DFT results

CaPdRuGe2 (I-4m2), neutral Ge self-interstitial (Ge(i)), periodic cell with 25 atoms
functional: SOGGA
density of states within about 0.4 eV of the Fermi level: 0.467 states/eV per atom

ZrAgIn2 (P4/mmm)
functional: r2SCAN+rVV10
volume: 20.5 Å³ per atom

Cu2NiSnO4 (P2/m), substitutional Cd impurity at the Cu site (Cd(Cu)) (site 1 of 2), 1 in every 8 substituted
functional: PBEsol+DMFT
largest lasting moment of a d shell in the paramagnet: 1.891 μB
largest instantaneous moment of a d shell: 1.924 μB

Sc3BC3 (P4/mmm), (110) surface, 4.7 Å thick layer
functional: HSE06
theoretical band gap: 0.52 eV